Simulation summary

1. CuAuZn2 (space group I4/mmm): r2SCAN permittivity at 633 nm (ε1) -11, permittivity at 633 nm (ε2) 6.4
2. SrAu6Si (space group R-3m): r2SCAN permittivity at 633 nm (ε1) -5.0, permittivity at 633 nm (ε2) 25
3. Au6Ag5Ge (space group #71): r2SCAN permittivity at 633 nm (ε1) -15, permittivity at 633 nm (ε2) 9.6
4. CoYGe2 (space group #71): r2SCAN permittivity at 633 nm (ε1) 8.0, permittivity at 633 nm (ε2) 16
5. Sc6SbP2S3 (space group #12): r2SCAN permittivity at 633 nm (ε1) 4.5, permittivity at 633 nm (ε2) 6.5
6. Zn2Ca2Si3 (space group #63): r2SCAN permittivity at 633 nm (ε1) 8.3, permittivity at 633 nm (ε2) 17
7. IrCo2Ti3 (space group #123): r2SCAN permittivity at 633 nm (ε1) 14, permittivity at 633 nm (ε2) 20
8. SnCo3B (space group #221): r2SCAN permittivity at 633 nm (ε1) 0.75, permittivity at 633 nm (ε2) 17
9. Fe3Ti2Zr (space group #123): r2SCAN permittivity at 633 nm (ε1) 2.5, permittivity at 633 nm (ε2) 19
10. UCo6Ge6 (space group P6/mmm): r2SCAN permittivity at 633 nm (ε1) 5.4, permittivity at 633 nm (ε2) 17
11. CsCuZrTeS2 (space group Cmcm): r²SCAN+rVV10 permittivity at 633 nm (ε1) 7.6, permittivity at 633 nm (ε2) 8.5
12. Al4Zn2Ba3 (space group #12): r2SCAN permittivity at 633 nm (ε1) 3.5, permittivity at 633 nm (ε2) 16
13. CuRhFe2 (space group #65): r2SCAN permittivity at 633 nm (ε1) -5.1, permittivity at 633 nm (ε2) 26
14. Ga6InMg12 (space group #148): r2SCAN permittivity at 633 nm (ε1) -36, permittivity at 633 nm (ε2) 24
15. Mg4Pd5Al (space group P4/mmm): r2SCAN permittivity at 633 nm (ε1) -9.6, permittivity at 633 nm (ε2) 7.5
16. Pd2Fe (space group #139): r2SCAN permittivity at 633 nm (ε1) -2.7, permittivity at 633 nm (ε2) 22
17. Zn3Ag5 (space group #65): r2SCAN permittivity at 633 nm (ε1) -15, permittivity at 633 nm (ε2) 5.5
18. IrRuCa2Si2 (space group #115): r2SCAN permittivity at 633 nm (ε1) 1.4, permittivity at 633 nm (ε2) 14
19. Au4SrAs2 (space group #136): r2SCAN permittivity at 633 nm (ε1) 1.3, permittivity at 633 nm (ε2) 18
20. Pr4C2Cl5 (space group #71): r2SCAN permittivity at 633 nm (ε1) 9.2, permittivity at 633 nm (ε2) 4.6
21. Ir2TiZrLa2 (space group #72): r2SCAN permittivity at 633 nm (ε1) 1.3, permittivity at 633 nm (ε2) 16
22. Ga4Ti5 (space group #193): r2SCAN permittivity at 633 nm (ε1) -0.25, permittivity at 633 nm (ε2) 18
23. GaCs3Te4 (space group #44): r²SCAN+rVV10 permittivity at 633 nm (ε1) 3.4, permittivity at 633 nm (ε2) 0.84
24. TiFe2Sr3O9 (space group #164): r²SCAN+U permittivity at 633 nm (ε1) 2.7, permittivity at 633 nm (ε2) 2.9
25. TaTeSe (space group #11): r²SCAN+rVV10 permittivity at 633 nm (ε1) 1.9, permittivity at 633 nm (ε2) 5.0
26. Y2GaSnGe (space group Pmmn): r2SCAN permittivity at 633 nm (ε1) -0.29, permittivity at 633 nm (ε2) 18
27. Zn4AuSr5 (space group #123): r2SCAN permittivity at 633 nm (ε1) -5.3, permittivity at 633 nm (ε2) 9.4
28. NbS3 (space group #11): r²SCAN+rVV10 permittivity at 633 nm (ε1) 2.6, permittivity at 633 nm (ε2) 5.2
29. BiSc2As (space group #194): r2SCAN permittivity at 633 nm (ε1) 12, permittivity at 633 nm (ε2) 14
30. CuNiAsS2 (space group Cmc21): r2SCAN permittivity at 633 nm (ε1) 2.8, permittivity at 633 nm (ε2) 16
31. Zr2N (space group #166): r2SCAN permittivity at 633 nm (ε1) -0.07, permittivity at 633 nm (ε2) 18
32. Zn2Mg3 (space group #136): r2SCAN permittivity at 633 nm (ε1) -32, permittivity at 633 nm (ε2) 23